Simulation summary

According to PBEsol ΔSCF on r2SCAN+rVV10 geometries, a C atom (bonded to 3 H and C) of intact adsorbed BuNH2 on amorphous SiO2 with 4.1 F atoms/nm² (surface coverage 0.69 nm⁻²) (remark: not checked against measurements; one small patch, and a learned potential made the glass; the surface is metastable, as it has a lower form) has a core-level C 1s binding-energy shift (relative to C bonded to 3 H and C in gaseous BuNH2) of 0.18 eV.